rhombohedral Sr2PbSnTe4 [R-3m, No. 166]; r2SCAN; V/N 36 Å³/atom